DFT results

| Formula | Symmetry | Method | Remark | Formation energy [eV/atom] | expt. |
|---|---|---|---|---|---|
| CaTeO4 | I41/a | r2SCAN | - | -1.96 | - |
| tetragonal Ga2Hf6C | No. 123 | AM05 | doubtful: it includes the strain energy of another functional's geometry | -0.42 | - |
| rhombohedral Ru2MnMg | No. 166 | MS-B86bl | doubtful: it includes the strain energy of another functional's geometry | 0.10 | - |
| monoclinic K2CaI4 | No. 12 | PBEsol | - | -1.70 | - |
| C2HgN2Te2 | Cmce | r²SCAN+D3(BJ) | - | 0.61 | - |
| rhombohedral CrCa3O6 | No. 146 | RPA@r²SCAN | - | -2.54 | - |
| trigonal VWSi4C6 | No. 156 | r2SCAN | - | -0.04 | - |
| NiPdGe2 | P21/m | r2SCAN | - | -0.22 | - |
| K2PbCl4 | C2/m | PBEsol | - | -1.63 | - |
| rhombohedral GePb8C | No. 160 | WC | doubtful: it includes the strain energy of another functional's geometry | 0.69 | - |
| SnC | R3m | r2SCAN | - | 0.69 | - |
| wurtzite-stannite Cu2ZnGeS4 | Pmn21 | r2SCAN | - | -0.57 | - |
| Ti4Co2LiIn4 | P2/m | PBEsol | - | -0.29 | - |
| trigonal VNb2S2Se4 | No. 156 | mBEEF | doubtful: it includes the strain energy of another functional's geometry | -0.81 | - |
| orthorhombic lithium oxide (Li2O) | No. 62 | r2SCAN | - | -1.96 | Li2O (anti-CaF2 type, Fm-3m): formation enthalpy -599.1 kJ/mol, or -2.07 eV/atom |
| cubic BiPtTb | No. 216 | BEEF-vdW | - | -0.95 | - |